When CaMg2N2(0001) [P-3m1] grown on CaF2(111) [Fm-3m] is calculated with r2SCAN+rVV10 with HSE06 band edges, the valence band offset E_v(CaMg2N2) − E_v(CaF2) is 7.33 eV and the conduction band offset E_c(CaMg2N2) − E_c(CaF2) is 1.14 eV.
When PdHg(111) [P4/mmm] on a PtSn2(110) [Fm-3m] substrate is calculated with r2SCAN+rVV10, the W_sep is 1.89 J/m2, the shortest interatomic distance across the interface is 2.57 angstrom and the ΔΦ (PdHg relative to PtSn2) is 0.07 eV.
When the Cu3Au(111)–1L-h-BN interface is calculated with r2SCAN+rVV10 with HSE06 band edges, the electron Schottky barrier is 3.221 eV and the hole Schottky barrier is 2.40 eV.
When the CdTe0.625Se0.375/CdTe heterojunction grown on CdTe(001) is calculated with HSE06 with spin–orbit coupling, the conduction band offset E_c(CdTe) − E_c(CdTe0.625Se0.375) is 0.315 eV, the valence band offset E_v(CdTe0.625Se0.375) − E_v(CdTe) is -0.109 eV, the calculated energy gap of CdTe0.625Se0.375 is 1.061 eV and the calculated energy gap of CdTe is 1.266 eV.
We ran r2SCAN with HSE06 band edges on the interface between YGa2 and c-BN(001) (remark: this method failed its lab check) and found that its electron Schottky barrier is 2.75 eV and its hole Schottky barrier is 3.04 eV.
When In0.1875Ga0.8125As0.6875P0.3125/GaAs0.875P0.125 on GaAs(001) is calculated with HSE06 with spin–orbit coupling, the conduction band offset E_c(GaAs0.875P0.125) − E_c(In0.1875Ga0.8125As0.6875P0.3125) is 0.081 eV, the valence band offset E_v(In0.1875Ga0.8125As0.6875P0.3125) − E_v(GaAs0.875P0.125) is -0.066 eV, the calculated energy gap of In0.1875Ga0.8125As0.6875P0.3125 is 1.386 eV and the calculated energy gap of GaAs0.875P0.125 is 1.401 eV.
When P63/mmc Ta3AlC2(0001) on Fm-3m ZrO2(111) is calculated with r2SCAN+rVV10, the shortest interatomic distance across the interface is 2.10 angstrom and the interface dipole (ID) is 1.31 eV.
When the Ga0.25Al0.75As/GaAs heterojunction grown on GaAs(001) is calculated with HSE06 with spin–orbit coupling, the conduction band offset E_c(GaAs) − E_c(Ga0.25Al0.75As) is -0.223 eV, the valence band offset E_v(Ga0.25Al0.75As) − E_v(GaAs) is -0.434 eV, the calculated energy gap of Ga0.25Al0.75As is 1.961 eV and the calculated energy gap of GaAs is 1.304 eV.